Simulation summary

crystal & system & functional & remark & result \\
\hline
bare NiAl(110) & surface Al atom (bonded to 6 Ni and 3 Al, and to Cl and W of the adsorbate; 0.1 Å above the adsorbate-free surface's top heavy atom) beside reacted WCl6 (split into Cl4W (on Al and Ni) and 2 × Cl (on Al and Ni)), coverage 1.08 per nm² & r2SCAN ΔSCF on r2SCAN+rVV10 geometries & its lab check passed, but had no case like this; other products may be lower & core-level Al 2p3/2 binding-energy shift (relative to the substrate's own line) 0.49 eV; initial-state part of the Al 2p3/2 shift (relative to the substrate's own line) 0.63 eV; final-state (screening) part of the Al 2p3/2 shift (relative to the substrate's own line) -0.14 eV \\
amorphous Al$_{2}$O$_{3}$ surface with F at an areal density of 7.2 atoms/nm² & surface Al atom (bonded to 2 F and 2 O; 2.4 Å below the surface's top heavy atom) & HSE06 ΔSCF on r2SCAN+rVV10 geometries & its lab check passed, but had no case like this; one small patch, and a learned potential made the glass; the surface is metastable, as it has a lower form & core-level Al 2p3/2 binding-energy shift (relative to the substrate's own line) 0.76 eV \\
clean (110)-oriented RuAl surface & Al atom (in CH3AlCl; bonded to C and Cl, and to 2 Ru of the surface) of reacted AlMeCl2 (split into CH3AlCl (on Ru) and Cl (on Al and Ru)), adsorbed at a surface density of 1.00 × 10¹⁴ per cm² & RPBE ΔSCF on r2SCAN+rVV10 geometries & its lab check passed, but had no case like this; other products may be lower & core-level Al 2p3/2 binding-energy shift (relative to the substrate's own line) 1.18 eV \\
clean (10-10)-oriented AlN surface & surface Al atom (bonded to 3 N, and to Cl of the adsorbate; level with the adsorbate-free surface's top heavy atom; Al-N 1.78 to 1.90 Å, Al-adsorbate Cl 2.35 Å; one of 2 alike) beside intact adsorbed ZrCl4, adsorbed at a surface density of 1.08 × 10¹⁴ per cm² & PBEsol ΔSCF on r2SCAN+rVV10 geometries & its lab check passed, but had no case like this & core-level Al 2p3/2 binding-energy shift (relative to the substrate's own line) 0.49 eV \\
α-cristobalite SiO$_{2}$(101) surface with 4.9 single silanol groups per nm² & Al atom (bonded to 3 N, and to O of the surface) of intact adsorbed Al(NMe2)3, adsorbed at a surface density of 0.61 × 10¹⁴ per cm² & r2SCAN ΔSCF on r2SCAN+rVV10 geometries & not checked against measurements; at best metastable, as a reacted form is lower & core-level Al 2p3/2 binding-energy shift (relative to Al bonded to 3 N in gaseous Al(NMe2)3) 0.50 eV; initial-state part of the Al 2p3/2 shift (relative to Al bonded to 3 N in gaseous Al(NMe2)3) 1.03 eV; final-state (screening) part of the Al 2p3/2 shift (relative to Al bonded to 3 N in gaseous Al(NMe2)3) -0.53 eV \\